First-principles data

formula & space group & method & electron effective mass [m_e] \\
\hline
silver tetrathiotungstate & I-42m & r2SCAN+rVV10 & 2.00 \\
Rb$_{3}$Ho$_{3}$HfS$_{8}$ & R-3m & r2SCAN+rVV10 & 0.63 \\